DFT results

formula, symmetry, case, functional, remark, highest optical phonon frequency at Γ [cm-1]
Al2ScB6, "P6/mmm, No. 191", -, MACE-MPA-0 (machine-learned potential), without LO-TO splitting, 816
YNaPo2, "R-3m, No. 166", -, GGA-PBEsol, without LO-TO splitting, 172
RhSrO6Cl, "P312, No. 149", -, SevenNet-0+D3(BJ) (machine-learned potential), without LO-TO splitting, 682
C6H8Cl2N2Ni, "P2/c, No. 13", at a pressure of 1.5 GPa, rVV10, without LO-TO splitting, 3219
Ga3CoTi4, "Pmm2, No. 25", -, PET-OMat-S (machine-learned potential), without LO-TO splitting, 292
C16H6N4O4, "P2_1, No. 4", at a pressure of 3 GPa, r2SCAN+D3(BJ), without LO-TO splitting, 3327
NbV4CN4, "R3m, No. 160", -, MACE-MPA-0 (machine-learned potential), without LO-TO splitting, 539
CdCu4Si2S7, "C2, No. 5", -, MACE-MPA-0 (machine-learned potential), without LO-TO splitting, 492
SnPdGd, "P-62m, No. 189", -, r²SCAN, without LO-TO splitting, 179
AlCo4Hf3, "R-3m, No. 166", -, GGA-PBEsol, without LO-TO splitting, 280
Mg2Cd3STe4, "Cm, No. 8", -, GGA-PBEsol, without LO-TO splitting, 328
TiTa3Be8, "Fmmm, No. 69", -, HSE06, without LO-TO splitting, 726
AgIn5, P4/mmm, -, GGA-PBEsol, without LO-TO splitting, 116
GaScAg4B2S8, "C2, No. 5", -, MACE-MPA-0 (machine-learned potential), without LO-TO splitting, 575
AlCuW, "Imma, No. 74", -, GGA-PBEsol, without LO-TO splitting, 560
TaWNb2S8, P3m1, -, rVV10, without LO-TO splitting, 395